Formula; Symmetry; Case; Method; Remark; Result
3C-SiC; -; substitutional vanadium on the C site, relaxed off-site V, interstitial–vacancy-like configuration, defect charge +3, excluding scattering by free electrons and holes; PBEsol (partly with r²SCAN force constants) + T-matrix and Boltzmann transport; "the same calculation in r2SCAN missed its lab check on dopants that give free carriers; the defect's scattering is probably a little low; may not be converged in the phonon mesh; rough, as it's largely extrapolated to long waves"; phonon thermal conductivity at room temperature and a defect density of 1 × 10²¹ cm⁻³ 55.3 W/(m K)
monoclinic HfO2; P2_1/c; substitutional Be on the Hf site (Be_Hf), defect charge -2, off-center Be resembling an interstitial next to a vacancy, scattering by free carriers excluded, 1e20 defects per cm³, mean over crystal directions; r²SCAN + T-matrix and Boltzmann transport; "this method missed its lab check on dopants that give free carriers; the defect's scattering is probably a little low; the host's anharmonic force constants fit less well than usual"; "lattice thermal conductivity κ_L at room temperature for a boundary mean free path of 20 nm 4.50 W/(m K); lattice thermal conductivity κ_L at room temperature for a boundary mean free path of 100 nm 6.48 W/(m K); lattice thermal conductivity κ_L at room temperature for a boundary mean free path of 1000 nm 8.74 W/(m K)"
GaN; -; B interstitial defect (B_i), defect charge +3, conc. 1E20 cm-3, w/o free-carrier scattering, directional avg.; HSE06 (partly with r²SCAN force constants) + T-matrix and Boltzmann transport; "the same calculation in r2SCAN missed its lab check on dopants that give free carriers; the defect's scattering is probably a little low; from a small supercell, whose images affect the defect strongly"; lattice thermal conductivity at room temperature with defect scattering from force-constant changes only (defect mass neglected) 69.1 W/(m K)
Ge; -; In on a lattice site (In_Ge), defect charge -1, concentration 1e20 cm⁻³, carrier-phonon scattering not included; r²SCAN + T-matrix and Boltzmann transport; this method missed its lab check on dopants that give free carriers; "lattice thermal conductivity κ_L at room temperature for a boundary mean free path of 20 nm 7.16 W/(m K); lattice thermal conductivity κ_L at room temperature for a boundary mean free path of 100 nm 14.2 W/(m K); lattice thermal conductivity κ_L at room temperature for a boundary mean free path of 1000 nm 24.7 W/(m K)"
C; Fd-3m; Sn on C's site, neutral; HSE06 (partly with r²SCAN force constants) + T-matrix and Boltzmann transport; "the same calculation in r2SCAN missed its lab check; from a small supercell, whose images affect the defect strongly"; "lattice heat conductivity for 1 × 10¹⁷ defects per cubic centimetre at room temperature 2570 W/(m K); phonon heat conductivity for 1 × 10¹⁸ defects per cubic centimetre at room temperature 2360 W/(m K); lattice heat conductivity for 1 × 10¹⁹ defects per cubic centimeter at room temperature 1570 W/(m K); κ_L at room temperature with 1 × 10²⁰ defects/cm³ 502 W/(m K)"
cubic BAs; F-43m; substitutional Fe on the B site (Fe_B), defect charge +1, concentration 1e20 cm⁻³, carrier-phonon scattering not included; HSE06 (partly with r²SCAN force constants) + T-matrix and Boltzmann transport; "the same calculation in r2SCAN missed its lab check on dopants that give free carriers; from a small supercell, whose images affect the defect strongly"; "lattice thermal conductivity at room temperature with defect scattering from the mass difference only 348 W/(m K); LTC at room temperature with the defect modelled solely by changes in interatomic force constants 204 W/(m K)"
InP; -; Si interstitial defect (Si_i), defect charge +2, concentration 1e20 cm⁻³, carrier-phonon scattering not included; PBEsol (partly with r²SCAN force constants) + T-matrix and Boltzmann transport; "the same calculation in r2SCAN missed its lab check on dopants that give free carriers; the defect's scattering is probably a little low"; lattice thermal conductivity at room temperature with defect scattering from force-constant changes only (defect mass neglected) 22.7 W/(m K)
rutile SnO2; P4_2/mnm; substitutional Au on the Sn site (Au_Sn), defect charge +1, conc. 1E20 cm-3, w/o free-carrier scattering, directional avg.; r²SCAN + T-matrix and Boltzmann transport; "this method missed its lab check on dopants that give free carriers; the defect's scattering is probably a little low"; "lattice thermal conductivity κ_L at room temperature for a boundary mean free path of 20 nm 10.8 W/(m K); lattice thermal conductivity κ_L at room temperature for a boundary mean free path of 100 nm 20.0 W/(m K); lattice thermal conductivity κ_L at room temperature for a boundary mean free path of 1000 nm 31.3 W/(m K)"
β-Ga2O3; C2/m; C on O's site, threefold (two tetrahedral Ga neighbors) O site, charge +4, C relaxed off the site, like an interstitial beside a vacancy, no free-carrier scattering, 1e20 defects/cm³, averaged over directions; PBEsol (partly with r²SCAN force constants) + T-matrix and Boltzmann transport; "the same calculation in r2SCAN missed its lab check on dopants that give free carriers; the defect's scattering is probably a little low; rough, as an atom is too loosely held to be harmonic"; "lattice thermal conductivity κ_L at room temperature for a boundary mean free path of 20 nm 3.78 W/(m K); lattice thermal conductivity κ_L at room temperature for a boundary mean free path of 100 nm 4.92 W/(m K); lattice thermal conductivity κ_L at room temperature for a boundary mean free path of 1000 nm 6.48 W/(m K)"
rhombohedral ZnInGaO4; R3m; substitutional Be on the In site (Be_In), 1×10²⁰ cm⁻³ of off-center beryllium in the -1 charge state, ordered host model, no scattering by free electrons or holes; PBEsol (partly with r²SCAN force constants) + T-matrix and Boltzmann transport; "the same calculation in r2SCAN missed its lab check on dopants that give free carriers; the defect's scattering is probably a little low; the real, disordered material conducts heat much less well"; "κ_lat perpendicular to c at room temperature 20.3 W/(m K); phonon thermal conductivity parallel to the c-axis at room temperature 16.4 W/(m K)"
AlN; -; substitutional Ge on the Al site (Ge_Al), q = +1, w/o free-carrier scattering, directional avg.; r²SCAN + T-matrix and Boltzmann transport; "this method missed its lab check on dopants that give free carriers; the defect's scattering is probably a little low"; "lattice heat conductivity for 1 × 10¹⁷ defects per cubic centimetre at room temperature 344 W/(m K); phonon heat conductivity for 1 × 10¹⁸ defects per cubic centimetre at room temperature 340 W/(m K); lattice heat conductivity for 1 × 10¹⁹ defects per cubic centimeter at room temperature 306 W/(m K); κ_L at room temperature with 1 × 10²⁰ defects/cm³ 190 W/(m K); phonon thermal conductivity at room temperature and a defect density of 1 × 10²¹ cm⁻³ 71.0 W/(m K)"
GaAs; -; Li interstitial defect (Li_i), defect charge +1, concentration 1e20 cm⁻³, carrier-phonon scattering not included; r²SCAN + T-matrix and Boltzmann transport; "this method missed its lab check on dopants that give free carriers; the defect's scattering is probably a little low"; lattice thermal conductivity at room temperature with defect scattering from force-constant changes only (defect mass neglected) 35.8 W/(m K)
zinc-blende GeSi; -; substitutional Bi on the Si site (Bi_Si), ordered host, 1×10²⁰ defects per cm³ in charge state +1, excluding free-carrier scattering; HSE06 (partly with r²SCAN force constants) + T-matrix and Boltzmann transport; "the same calculation in r2SCAN missed its lab check on dopants that give free carriers; from a small supercell, whose images affect the defect strongly; the real, disordered material conducts heat much less well"; "lattice thermal conductivity κ_L at room temperature for a boundary mean free path of 20 nm 8.24 W/(m K); lattice thermal conductivity κ_L at room temperature for a boundary mean free path of 100 nm 16.7 W/(m K); lattice thermal conductivity κ_L at room temperature for a boundary mean free path of 1000 nm 26.1 W/(m K)"
α-Al2O3; -; substitutional Br on the O site (Br_O), defect charge +1, concentration 1e20 cm⁻³, carrier-phonon scattering not included; PBEsol (partly with r²SCAN force constants) + T-matrix and Boltzmann transport; "the same calculation in r2SCAN missed its lab check on dopants that give free carriers; the defect's scattering is probably a little low"; "κ_lat perpendicular to c at room temperature 26.7 W/(m K); phonon thermal conductivity parallel to the c-axis at room temperature 26.8 W/(m K)"
Si; -; W on a lattice site (W_Si), neutral defect with 2 unpaired electrons, concentration 1 × 10²⁰ cm⁻³; r²SCAN + T-matrix and Boltzmann transport; "this method missed its lab check; leaves out scattering by the defect's spin or reorientation"; "lattice thermal conductivity κ_L at room temperature for a boundary mean free path of 20 nm 12.7 W/(m K); lattice thermal conductivity κ_L at room temperature for a boundary mean free path of 100 nm 23.1 W/(m K); lattice thermal conductivity κ_L at room temperature for a boundary mean free path of 1000 nm 32.4 W/(m K)"
β-Si3N4; -; substitutional Pt on the Si site (Pt_Si), defect charge -4, Pt in a relaxed off-site position, scattering by free carriers excluded, 1e20 defects per cm³, mean over crystal directions; r²SCAN + T-matrix and Boltzmann transport; "this method missed its lab check on dopants that give free carriers; the defect's scattering is probably a little low; this method makes the pure crystal's conductivity far too high"; LTC at room temperature with the defect modelled solely by changes in interatomic force constants 81.4 W/(m K)
c-BN; -; substitutional Na on the B site (Na_B), defect charge -2, carrier-phonon scattering not included; PBEsol (partly with r²SCAN force constants) + T-matrix and Boltzmann transport; "the same calculation in r2SCAN missed its lab check on dopants that give free carriers; the defect's scattering is probably a little low"; "lattice heat conductivity for 1 × 10¹⁷ defects per cubic centimetre at room temperature 865 W/(m K); phonon heat conductivity for 1 × 10¹⁸ defects per cubic centimetre at room temperature 835 W/(m K); lattice heat conductivity for 1 × 10¹⁹ defects per cubic centimeter at room temperature 682 W/(m K); κ_L at room temperature with 1 × 10²⁰ defects/cm³ 356 W/(m K); phonon thermal conductivity at room temperature and a defect density of 1 × 10²¹ cm⁻³ 123 W/(m K)"
monoclinic ZrO2; P21/c; B on Zr's site, charge -1, B relaxed off the site, like an interstitial beside a vacancy, no free-carrier scattering, 1e20 defects/cm³, averaged over directions; r²SCAN + T-matrix and Boltzmann transport; "this method missed its lab check on dopants that give free carriers; the host's anharmonic force constants fit less well than usual"; lattice thermal conductivity at room temperature with defect scattering from the mass difference only 10.4 W/(m K)
MgO; Fm-3m; B on Mg's site, neutral, 1 unpaired electron, B relaxed off the site, 1e20 defects/cm³; r²SCAN + T-matrix and Boltzmann transport; "this method missed its lab check; leaves out scattering by the defect's spin or reorientation"; "lattice thermal conductivity κ_L at room temperature for a boundary mean free path of 20 nm 15.6 W/(m K); lattice thermal conductivity κ_L at room temperature for a boundary mean free path of 100 nm 23.9 W/(m K); lattice thermal conductivity κ_L at room temperature for a boundary mean free path of 1000 nm 32.2 W/(m K)"
cubic BP; -; substitutional W on the B site (W_B), defect charge -1, carrier-phonon scattering not included; r²SCAN + T-matrix and Boltzmann transport; "this method missed its lab check on dopants that give free carriers; rough, as it's largely extrapolated to long waves"; phonon thermal conductivity at room temperature and a defect density of 1 × 10²¹ cm⁻³ 27.9 W/(m K)
GaP; -; substitutional C on the Ga site (C_Ga), defect charge +1, carrier-phonon scattering not included; r²SCAN + T-matrix and Boltzmann transport; "this method missed its lab check on dopants that give free carriers; the defect's scattering is probably a little low"; "lattice heat conductivity for 1 × 10¹⁷ defects per cubic centimetre at room temperature 104 W/(m K); phonon heat conductivity for 1 × 10¹⁸ defects per cubic centimetre at room temperature 103 W/(m K); lattice heat conductivity for 1 × 10¹⁹ defects per cubic centimeter at room temperature 93.9 W/(m K); κ_L at room temperature with 1 × 10²⁰ defects/cm³ 58.3 W/(m K); phonon thermal conductivity at room temperature and a defect density of 1 × 10²¹ cm⁻³ 23.2 W/(m K)"
ZnO; -; substitutional H on the O site (H_O), q = +1, w/o free-carrier scattering, directional avg.; HSE06 (partly with r²SCAN force constants) + T-matrix and Boltzmann transport; "the same calculation in r2SCAN missed its lab check on dopants that give free carriers; the defect's scattering is probably a little low; rough, as an atom is too loosely held to be harmonic"; "lattice heat conductivity for 1 × 10¹⁷ defects per cubic centimetre at room temperature 54.1 W/(m K); phonon heat conductivity for 1 × 10¹⁸ defects per cubic centimetre at room temperature 53.2 W/(m K); lattice heat conductivity for 1 × 10¹⁹ defects per cubic centimeter at room temperature 47.2 W/(m K); κ_L at room temperature with 1 × 10²⁰ defects/cm³ 28.9 W/(m K); phonon thermal conductivity at room temperature and a defect density of 1 × 10²¹ cm⁻³ 10.8 W/(m K)"
zinc-blende AlAs; F-43m; interstitial O, charge -2, no free-carrier scattering, 1e20 defects/cm³; HSE06 (partly with r²SCAN force constants) + T-matrix and Boltzmann transport; "the same calculation in r2SCAN missed its lab check on dopants that give free carriers; the defect's scattering is probably a little low"; lattice thermal conductivity at room temperature with defect scattering from force-constant changes only (defect mass neglected) 34.9 W/(m K)